formula, symmetry, case, method, remark, result
Rb2AuBr, R-3m, on the lattice of Rb2AuCl, r2SCAN, -, mean NN distance 3.387 Å; avg. NN distance at the Br site (6 neighbors) 3.381 Å
CdIrF6, R-3, -, r2SCAN, doubtful: two programs disagree under PBEsol, mean NN distance 1.979 Å; a-axis lattice constant 5.143 Å; lattice parameter c 14.63 Å; avg. NN distance at the Ir site (6 neighbors) 1.943 Å
YRh2NiB, P4/mmm, "+2% uniaxial strain along [100], other dimensions held", r2SCAN, -, mean NN distance 2.216 Å; shortest Y–X distance (X in the first shell) 2.883 Å; longest Y–X distance (X = first-shell neighbor) 2.985 Å
Sr2Au2GeSi, P4mm, on the lattice of Sr2Rh2GeSi, r2SCAN, -, mean NN distance 2.754 Å; avg. NN distance at the Au site (4 neighbors) 2.600 Å
WOBr3, C2/m, "+2% uniaxial strain along [100], other dimensions held", r2SCAN+rVV10, -, mean NN distance 2.246 Å; shortest Br–X distance (X in the first shell) 2.419 Å; longest Br–X distance (X = first-shell neighbor) 2.642 Å
ordered MgSn0.5Ge0.5As2, I-4, on the lattice of Cd2SnGeAs4, r2SCAN, -, mean NN distance 2.526 Å; avg. NN distance at the Mg site (4 neighbors) 2.643 Å
NbO2, P42/mnm, on the lattice of TiO2, r2SCAN, -, mean NN distance 1.921 Å; avg. NN distance at the Nb site (6 neighbors) 1.965 Å
ZnNbPt2, P4/mmm, on the lattice of MgNbPt2, r2SCAN, -, mean NN distance 2.764 Å; avg. NN distance at the Zn site (12 neighbors) 2.784 Å
PtAgCu, I4mm, on the lattice of AuAgCu, r2SCAN, -, mean NN distance 2.666 Å; avg. NN distance at the Pt site (12 neighbors) 2.803 Å
LuCu4In, F-43m, "+3.6% biaxial strain in the (001) plane, other dimensions held", r2SCAN, -, mean NN distance 2.688 Å; shortest Lu–X distance (X in the first shell) 2.983 Å; longest Lu–X distance (X = first-shell neighbor) 3.151 Å
MgGeN2, P3m1, "-3% uniaxial strain along [0001], other dimensions held", r2SCAN, -, mean NN distance 1.860 Å; shortest N–X distance (X in the first shell) 1.747 Å; longest N–X distance (X = first-shell neighbor) 2.085 Å
CdI2-type HfSe2, -, +1.2% shear strain between [1-100] and [11-20], r2SCAN+D3(BJ), -, mean NN distance 2.657 Å; shortest Hf–X distance (X in the first shell) 2.657 Å; longest Hf–X distance (X = first-shell neighbor) 2.667 Å
YScCu2Ge2, P3m1, on the lattice of YScAu2Ge2, r2SCAN, -, mean NN distance 2.697 Å; average first-shell bond length around the Cu site 2.667 Å
BaLaAu2Sn2, P-3m1, "+1.5% uniaxial strain along [0001], other dimensions held", r2SCAN, -, mean NN distance 3.029 Å; shortest Ba–X distance (X in the first shell) 3.699 Å; longest Ba–X distance (X = first-shell neighbor) 4.369 Å
CaV2O6, C2/m, "-4.5% biaxial strain in the (001) plane, other dimensions held", r2SCAN, -, mean NN distance 1.757 Å; shortest O–X distance (X in the first shell) 1.617 Å; longest O–X distance (X = first-shell neighbor) 2.028 Å
AuZn4, Immm, on the lattice of AuAg4, r2SCAN, -, mean NN distance 2.872 Å; avg. NN distance at the Zn site (12 neighbors) 2.903 Å
ZrTeS4, P2/m, +5.4% shear strain between [100] and [010], HSE06+D3, -, mean NN distance 2.575 Å; shortest Zr–X distance (X in the first shell) 2.566 Å; longest Zr–X distance (X = first-shell neighbor) 2.573 Å
rhombohedral Ca3SiO5, -, "-3.6% biaxial strain in the (10-10) plane, other dimensions held", PBEsol, -, mean NN distance 1.911 Å; shortest Ca–X distance (X in the first shell) 2.235 Å; longest Ca–X distance (X = first-shell neighbor) 2.443 Å
FePtNi10, C2/m, "-2.4% uniaxial strain along [010], other dimensions held", r2SCAN, -, mean NN distance 2.439 Å; shortest Pt–X distance (X in the first shell) 2.481 Å; longest Pt–X distance (X = first-shell neighbor) 2.534 Å
AuSbO4, I-4, -, HSE06, -, mean NN distance 1.909 Å; lattice parameter c 4.809 Å; avg. NN distance at the Sb site (4 neighbors) 1.896 Å
rhombohedral Al4C3, R-3m, "-3% biaxial strain in the (10-10) plane, other dimensions held", r2SCAN, -, mean NN distance 1.917 Å; shortest C–X distance (X in the first shell) 1.867 Å; longest C–X distance (X = first-shell neighbor) 2.160 Å
CaInAlGe2, P3m1, on the lattice of SrInAlGe2, r2SCAN, -, mean NN distance 2.765 Å; avg. NN distance at the Ca site (6 neighbors) 3.178 Å
Zr3In3Al2, P-62m, on the lattice of Ti3In3Al2, r2SCAN, -, mean NN distance 2.802 Å; avg. NN distance at the Zr site (12 neighbors) 2.955 Å
CaPdPtGa2, I-4m2, on the lattice of CaPdCuGa2, r2SCAN, -, mean NN distance 2.642 Å; avg. NN distance at the Pt site (4 neighbors) 2.484 Å